Ti3Y4O12 [P-1] / DFT-r2SCAN / per-atom electron population of the occupied Y(4d) states 1.2 / barycentre of the filled part of the Y 4d band referenced to the valence band edge Ev -2.68 eV / per-atom electron population of the occupied Ti(3d) states 2.0 / barycentre of the filled part of the Ti 3d band referenced to the valence band edge Ev -3.11 eV / per-atom electron population of the occupied O(2p) states 4.9 / barycentre of the filled part of the O 2p band referenced to the valence band edge Ev -2.21 eV
TcHg2BaF8 [P-1] / DFT-r2SCAN / atomic volume 19.2 Å3/atom
Y3PdIn2Al3 [P-62m] / DFT-r2SCAN / absorptive part of the interband relative permittivity at 0.5 eV 38 / absorptive part of the interband relative permittivity at 0.75 eV 31 / absorptive part of the interband relative permittivity at 1 eV 21 / absorptive part of the interband relative permittivity at 1.25 eV 23 / absorptive part of the interband relative permittivity at 1.5 eV 28 / absorptive part of the interband relative permittivity at 2 eV 19
RuC4O4F6 [P-1] / r2SCAN+rVV10 / elastic stiffness constant C44 9.9 GPa / elastic stiffness constant C55 10.5 GPa / elastic stiffness constant C66 11.5 GPa / elastic stiffness constant C14 -0.5 GPa / elastic stiffness constant C15 3.3 GPa / elastic stiffness constant C16 1.1 GPa